At the HSE06 hybrid DFT level, monoclinic K₂TaNbO₆ (space group Cm, #8) (uniaxial [001] strain of +1%) (remark: doubtful) shows a hole effective mass m_h* harmonically averaged over directions of 1.602 mₑ.
According to DFT-LDA, pyrite-type PtN₂ (ε_biax = -1.5% in the (111) plane, all other strains zero) has a hole effective mass m_h* harmonically averaged over directions of 0.287 mₑ, an elastic strain energy of 11.20 meV per atom and a ⟨σ_∥⟩ (tension positive) of -13.12 GPa.
At the HLE16 level, B8 BaO (ε_biax = -3% in the (10-10) plane, all other strains zero) shows a hole effective mass m_h* harmonically averaged over directions of 1.116 mₑ.
According to GGA-PBEsol, tetragonal MgC₂ (space group P4₂/mnm, #136) ((100) biaxial strain, ε = -1.5%) has a hole effective mass m_h* harmonically averaged over directions of 1.404 mₑ, an elastic strain energy of 1.391 meV per atom and a ⟨σ_∥⟩ (tension positive) of -1.049 GPa.
At the r²SCAN+D3(BJ) level, montroydite (HgO) (ε_biax = -2.4% in the (010) plane, all other strains zero) (remark: doubtful) shows a hole effective mass m_h* harmonically averaged over directions of 1.161 mₑ.
According to r2SCAN meta-GGA, orthorhombic Cu₂CdHfSe₄ (space group Aem2, #39) has a hole effective mass m_h* harmonically averaged over directions of 0.283 mₑ and an energy difference ΔE with respect to the I-42m ordered configuration of 75.52 meV per atom.
According to DFT-LDA, trigonal Ce₂HfO₆ (space group P-3m1, #164) (uniaxial [0001] strain of -1%) has a hole effective mass m_h* harmonically averaged over directions of 1.684 mₑ, an elastic strain energy of 0.817 meV per atom and a σ_uniaxial (tensile > 0) of -2.020 GPa.
At the r²SCAN+D3(BJ) level, orthorhombic SiH₃Cl (space group Cmc2₁, #36) (under 1 GPa) (remark: doubtful) shows a hole effective mass m_h* harmonically averaged over directions of 1.320 mₑ.
At the HSE06 hybrid DFT level, monoclinic BaHfAsPO₈ (space group Cm, #8) ((100) biaxial strain, ε = +0.8%) (remark: doubtful) shows a hole effective mass m_h* harmonically averaged over directions of 3.789 mₑ.
At the r²SCAN+D3(BJ) level, monoclinic C₆H₆S₆ (space group P2₁/c, #14) (under 1.5 GPa) shows a hole effective mass m_h* harmonically averaged over directions of 4.416 mₑ.
According to r2SCAN meta-GGA, monoclinic HfZrMo₄O₁₆ (space group C2/m, #12) (uniaxial [100] strain of +3%) (remark: doubtful) has a hole effective mass m_h* harmonically averaged over directions of 3.022 mₑ.
At the BLYP level, cubic LiTaRhTl (space group F-43m, #216) shows a hole effective mass m_h* harmonically averaged over directions of 0.418 mₑ, a G_Hill of 40.27 GPa, a VRH Young's modulus of 108.9 GPa, a single-crystal elastic constant C11 of 155.2 GPa and a single-crystal elastic constant C12 of 106.7 GPa.
According to r2SCAN meta-GGA, orthorhombic Y₃InS₆ (space group Cmc2₁, #36) (uniaxial [100] strain of -0.75%) (remark: doubtful) has a hole effective mass m_h* harmonically averaged over directions of 0.665 mₑ.
At the GLLB-SC level, rhombohedral Y₆WS₁₂ (space group R-3, #148) shows a hole effective mass m_h* harmonically averaged over directions of 0.678 mₑ.
According to GAM, trigonal MgCd₄Zn₃S₈ (space group P3m1, #156) (ε = +1.6% along [0001], all other strain components zero) has a hole effective mass m_h* harmonically averaged over directions of 0.612 mₑ.
According to rev-vdW-DF2, trigonal Ga₅Al₃Te₃Se₅ (space group P3m1, #156) (+2.4% shear, axes [11-20] and [1-100]) has a hole effective mass m_h* harmonically averaged over directions of 0.273 mₑ, an elastic strain energy of 1.470 meV per atom and a τ of 0.726 GPa.